hydroxyl-covered monoclinic HfO₂(1̄11) with OH densities of 2.3 nm⁻² (terminal) and 2.3 nm⁻² (bridging), surface Hf atom (bonded to 7 O; 1.8 Å below the adsorbate-free surface's top heavy atom) beside reacted HCOOH (split into CHO2 (on Hf) and H (on O)), adsorbed at an areal density of 0.76/nm² by PBEsol ΔSCF on r2SCAN+rVV10 geometries (remark: its lab check passed, but had no case like this; other products may be lower; less sure for a transition metal in a compound) -> Hf 4f7/2 CLS relative to the substrate component 0.18 eV
α-cristobalite SiO2(101) with 4.9 single silanols per nm², Hf atom (in Cl3H2HfO3Si; bonded to O and 3 Cl, and to O of the surface) of the adsorbed product of the step Si-O-H* + HfCl4 → Si-O-HfCl3* + HCl (earlier: SiCl4 binds at O-H and loses Cl as HCl, then H2O replaces the grafted group's Cl with OH, releasing HCl (three times)), coverage 0.61 per nm² by HSE06 ΔSCF on r2SCAN+rVV10 geometries (remark: not checked against measurements; the product may have lower forms; less sure for a transition metal in a compound) -> Hf 4f7/2 XPS peak shift in binding energy, referenced to Hf with 4 bonded Cl neighbours in HfCl₄ vapour -1.21 eV
Si₃N₄(0001) (β phase, NH₂: 6.0 nm⁻², NH: 6.0 nm⁻²), Hf atom (in C9H17HfN2; bonded to 2 N and 5 C, and to N of the surface) of the adsorbed product of the step N-H* + HfCp(NMe2)3 → N-Hf(C5H5)(NMe2)2* + HNMe2, adsorbed at an areal density of 0.67/nm² by PBEsol ΔSCF on r2SCAN+rVV10 geometries (remark: not checked against measurements; the product may have lower forms; less sure for a transition metal in a compound) -> Hf 4f7/2 core-level shift relative to Hf bonded to 3 N and 5 C in gas-phase HfCp(NMe2)3 -0.70 eV
F/Si(111) (1 ML, one F on each top Si), Hf atom (in Cl3Hf; bonded to 3 Cl, and to 2 F of the surface) of reacted HfCl4 (split into Cl3FHf (with F from the slab, on F) and Cl (on Si)), adsorbed at an areal density of 0.87/nm² by r2SCAN ΔSCF on r2SCAN+rVV10 geometries (remark: not checked against measurements; an idealized termination; other products may be lower; less sure for a transition metal in a compound) -> Hf 4f7/2 XPS peak shift in binding energy, referenced to Hf with 4 bonded Cl neighbours in HfCl₄ vapour -0.62 eV, Hf 4f7/2 BE shift, initial-state part (reference: Hf bonded to 4 Cl in gas-phase HfCl₄) 0.37 eV, final-state term of ΔBE(Hf 4f7/2) vs. gas-phase HfCl₄ (reference Hf bonded to 4 Cl) -0.99 eV
AlN(101̄0) with one OH on each surface Al atom and one H on each surface N atom, Hf atom (in C6H18HfN3; bonded to 3 N, and to 2 O of the surface) of the adsorbed product of the step O-H* + Hf(NMe2)4 → O-Hf(NMe2)3* + HNMe2, adsorbed at an areal density of 1.08/nm² by HSE06 ΔSCF on r2SCAN+rVV10 geometries (remark: not checked against measurements; the surface is metastable, as it has a lower form; the product may have lower forms; less sure for a transition metal in a compound) -> shift of the Hf 4f7/2 core-electron binding energy (CEBE) from that of Hf bonded to 4 N in an isolated Hf(NMe2)4 molecule -0.48 eV